First-principles data

Within MS1, SnAs [P6₃/mmc, #194] is found to have a mean atomic volume of 24.0 Å³ per atom.
Rh₄VMg₃ [R3̄m, #166] was studied in PET-MAD-S 1.6 (machine-learned potential), where its bulk modulus B equals 141 GPa.
TiSiO4 [Cmmm] was studied in DFT-r2SCAN, where its calculated energy gap equals 1.49 eV.
Ir5Pt3 [P4/mmm] (at 7.5 GPa) was studied in DFT-PBEsol, where its calculated energy gap equals 0.00 eV.
IrPbAgH₆ [P3m1, #156] was studied in PET-OMat-S (machine-learned potential), where its mean atomic volume equals 11.7 Å³ per atom.
Within DFT-HSE06, TlLi₂AsS₄ [I4̄2m, #121] is found to have a calculated smallest valence-to-conduction band gap at the same k-point of 2.447 eV.
ThLi₂Br₆ [P3̄1m, #162] was studied in MACE-MPA-0+D3(BJ) (machine-learned potential), where its elastic constant C44 equals 4.10 GPa and its Voigt-Reuss-Hill Poisson ratio ν_VRH equals 0.276.
CdRb₂F₄ [I4/mmm, #139] was studied in DFT-r2SCAN, where its unit-cell edge length a equals 4.421 Å, its c-axis length equals 13.91 Å, its density equals 4.389 g/cm3 and its average nearest-neighbor distance equals 2.359 Å. Experimentally, it has a = 4.414, c = 13.98 Å (K2NiF4 type).
Within vdW-DF3-opt2, ZnSc₂Nb₃ [P4/mmm, #123] is found to have a formation energy of 0.09 eV atom⁻¹.
Al₂PtNb [P4/mmm, #123] (ε_[001] = -1.5%, uniaxial) was studied in DFT-r2SCAN, where its N(E) within ~0.2 eV of EF equals 0.461 states/eV per atom, its Fermi velocity averaged over the Fermi surface equals 4.575 10⁵ m/s, its strain energy equals 0.027 meV/atom and its axial stress under uniaxial loading (tensile positive) equals -0.070 GPa.
Within DFT-HSE06, CaNaBN₂ [I4̄m2, #119] is found to have a mean atomic volume of 17.8 Å³ per atom.
Within PET-MAD-S 1.6 (machine-learned potential), Ti₂CSi MAX phase (remark: without LO-TO splitting) is found to have a highest-frequency Γ mode without LO–TO splitting of 590 cm-1.
Within DFT-PBEsol, Pt₂PdAs₂ [R3̄m, #166] is found to have a N(E) within ~0.2 eV of EF of 0.386 states/eV per atom, a Voigt–Reuss–Hill shear modulus of 36.98 GPa, an isotropic Young's modulus in the Voigt–Reuss–Hill (VRH) scheme of 103.0 GPa, an elastic constant C11 of 201.4 GPa, an elastic constant C12 of 140.6 GPa and an elastic constant C13 of 123.6 GPa.
Within DFT-r2SCAN, Cu3N [Pm-3m] is found to have a lowest Γ-point phonon frequency excluding acoustic modes (imaginary reported as negative) of 92.54 cm-1.
Within PBE0, Zn₃Mg₂S₄Se [I4̄m2, #119] is found to have a bulk modulus B of 66 GPa.
Within DFT-HSE06, ordered Sn₀.₃₇₅Ge₀.₃₇₅Si₀.₂₅ [R3m, #160] is found to have a N(E) within ~0.2 eV of EF of 0.073 states/eV per atom.
Within DFT-HSE06, RhCoP [F-43m] is found to have a N(E) within ~0.2 eV of EF of 0.286 states/eV per atom and a Fermi velocity averaged over the Fermi surface of 9.178 10⁵ m/s.
Within DFT-PBEsol, Sc₄S₂TeSeH₄ [C2/m, #12] is found to have a lowest Γ-point phonon frequency excluding acoustic modes (imaginary reported as negative) of 117.5 cm-1.
MgPtPd2 [P4/mmm] (+2% biaxial strain in the (001) plane) was studied in optPBE-vdW (remark: without LO-TO splitting), where its highest-frequency Γ mode without LO–TO splitting equals 247 cm-1.
RhZnScO₄ [Imma, #74] was studied in AM05, where its formation energy equals -1.97 eV atom⁻¹.
KInO2 [P63/mmc] was studied in DFT-PBEsol, where its mean atomic volume equals 14.3 Å³ per atom.
Co3In2Ge [Cmmm] was studied in DFT-PBEsol, where its Debye temperature ΘD from the average sound velocity equals 337.8 K.
Sn₇GeAs₈Se₈ [P2, #3] was studied in PET-OMat-S+D3(BJ) (machine-learned potential), where its lowest Γ-point phonon frequency excluding acoustic modes (imaginary reported as negative) equals 23.33 cm-1.
Within HISS, Zn₄BeS₅ [I4̄m2, #119] ((001)-plane biaxial strain: -1.2%) is found to have a calculated energy gap of 4.34 eV.